Computed values

compound & symmetry & case & method & result & experimental value \\
\hline
triclinic IrSc$_2$O$_5$ & No. 2 & - & DFT (r2SCAN) & ρ$_{calc}$ 6.36 g/cm3; E$_{compound}$ − E$_{competing}$ phases 172 meV per atom; atomisation energy per atom 6.27 eV per atom; N(E$_F$) 0.07 per eV per atom & - \\
monoclinic Bi$_2$Y$_3$LaSr$_2$Se$_{12}$ & No. 7 & - & DFT (r2SCAN) & ρ$_{calc}$ 5.62 g/cm3; atomisation energy per atom 4.44 eV per atom & - \\
tetragonal NiLaGe$_3$ & No. 107 & - & DFT (r2SCAN) & ρ$_{calc}$ 7.34 g/cm3; E$_{compound}$ − E$_{competing}$ phases 12 meV per atom; atomisation energy per atom 4.68 eV per atom; N(E$_F$) 0.22 per eV per atom & - \\
beta-MnO2 & P42/mnm & - & DFT (r2SCAN) & ρ$_{calc}$ 5.25 g/cm3; E$_{compound}$ − E$_{competing}$ phases -98 meV per atom; atomisation energy per atom 4.98 eV per atom & density = 5 g/cm³ (pyrolusite, specific gravity), cohesive energy = 4.4716 eV per atom (tetragonal, 0 K) \\
MoPdAg2 & C2/m & - & DFT (r2SCAN) & ρ$_{calc}$ 10.69 g/cm3; E$_{compound}$ − E$_{competing}$ phases 57 meV per atom; atomisation energy per atom 3.87 eV per atom; N(E$_F$) 0.47 per eV per atom & - \\
RbFe4Sb12 & Im-3 & - & DFT (r2SCAN) & ρ$_{calc}$ 7.35 g/cm3; E$_{compound}$ − E$_{competing}$ phases 55 meV per atom; atomisation energy per atom 2.96 eV per atom; N(E$_F$) 0.36 per eV per atom & - \\
YCu3As2 & Pmmn & no spin & DFT (r2SCAN) & ρ$_{calc}$ 7.32 g/cm3; atomisation energy per atom 4.15 eV per atom; N(E$_F$) 0.235 per eV per atom & - \\
Sb4As2Te3 & R-3m & - & r²SCAN+D4 & ρ$_{calc}$ 6.15 g/cm3; E$_{compound}$ − E$_{competing}$ phases 54 meV per atom; N(E$_F$) 0.09 per eV per atom & - \\
MgCo2O3 & Cmmm & - & r²SCAN+U & ρ$_{calc}$ 5.51 g/cm3; E$_{compound}$ − E$_{competing}$ phases -2 meV per atom & - \\
Zr2TiN4 & Pnma & - & DFT (r2SCAN) & ρ$_{calc}$ 6.22 g/cm3; E$_{compound}$ − E$_{competing}$ phases 39 meV per atom; atomisation energy per atom 6.77 eV per atom & - \\
rhombohedral Sn$_6$Sr & No. 166 & - & r²SCAN+rVV10 & ρ$_{calc}$ 5.58 g/cm3; E$_{compound}$ − E$_{competing}$ phases 33 meV per atom; atomisation energy per atom 3.48 eV per atom; N(E$_F$) 0.07 per eV per atom & - \\
tetragonal CoFe$_2$B$_2$ & No. 127 & - & DFT (r2SCAN) & ρ$_{calc}$ 7.39 g/cm3; E$_{compound}$ − E$_{competing}$ phases 25 meV per atom; atomisation energy per atom 5.51 eV per atom; N(E$_F$) 0.51 per eV per atom & - \\